Q: What does r2SCAN+D3(BJ)-ATM+SOC give for RhTeS2 (11-20) (R-3m, #166) (film thickness 5.3 Å)?
A: The DOS near EF (about ±0.2 eV) is 0.549 states/eV per atom.